Simulation summary

Crystal; System; Theory; Remark; out-of-plane IR intensity per cell [km/mol]
α-cristobalite SiO2(101) with 4.9 single silanols per nm²; band of the scissor of NH2 bonded to Mo (one mode per cell) at the reacting site after the step O-MoOCl3* + NH3 → O-MoOCl2(NH2)* + HCl (earlier: MoOCl4 binds at O-H and loses Cl as HCl), 1.6 nm² cell; r²SCAN+rVV10; "not checked against measurements; the product may have lower forms"; 0.0